Al2Au2Ba [P4/nmm], P = 0.5 GPa by PBEsol => volume 22.1 Å³/atom